Calculated properties

crystal  case  functional  remark  result
H as an interstitial at the interface of NiSi(100) on Si(111)  1.3×10¹⁴ per cm²  HSE06  the contact is strongly strained; an idealized interface; the same calculation in r2SCAN failed its lab check  energy of segregation from the silicon interior to the interface -1.44 eV; interfacial segregation energy relative to bulk NiSi -0.56 eV; E(impurity in NiSi) − E(impurity in Si) -0.88 eV
H as an interstitial at the interface of CoSi2(110) on Si(110)  0.8×10¹⁴ per cm²  r²SCAN  the contact is strongly strained; an idealized interface; this method failed its lab check  energy of segregation from the silicon interior to the interface -1.73 eV; interfacial segregation energy relative to bulk CoSi2 -0.87 eV